Calculated properties

| crystal | space group | system | method | result | experimental value |
|---|---|---|---|---|---|
| K$_5$NaSe$_3$ | No. 189 | at 3 GPa | GGA-PBE | computed band gap 1.16 eV | - |
| Ti2Nb3VN6 | Cm | -1% biaxial strain in the (001) plane | GGA-PBE | lattice constant a 9.641 Å; lattice constant b 4.272 Å; lattice constant c 6.133 Å; density 7.055 g/cm³; mean distance to the nearest neighbour 2.092 Å; shortest distance from N to its first shell of neighbours 2.037 Å | - |
| zirconium silicate | No. 65 | - | GGA-PBE | energy of formation -2.78 eV per atom | ZrSiO4 (phase not stated): formation enthalpy = -2033.4 kJ/mol (298 K) |
| Co3PtSi4 | R3 | - | PET-OMat-S (machine-learned potential) | lowest optical phonon at the zone centre (negative if imaginary) 99.18 cm⁻¹ | - |
| rock-salt PbTe | Fm-3m | - | B3LYP | computed smallest direct gap 1.769 eV | smallest direct gap = 0.32 eV (rocksalt, 300 K, direct) |
| 2H delafossite copper indium oxide | - | +1.2% shear strain between [11-20] and [0001] | PET-OMAD-S (machine-learned potential) | lowest optical phonon at the zone centre (negative if imaginary) 28.77 cm⁻¹ | - |
| rock-salt SnS | Fm-3m | - | PET-OMat-S (machine-learned potential) | energy of formation -0.42 eV per atom | SnS (Pnma): formation enthalpy = -0.518 eV/atom (298 K) |
| InN$_2$Sc | No. 166 | +2.4% uniaxial strain along [1-100], other dimensions held | PET-MAD-S 1.6+D3(BJ) (machine-learned potential) | lowest optical phonon at the zone centre (negative if imaginary) 147.5 cm⁻¹ | - |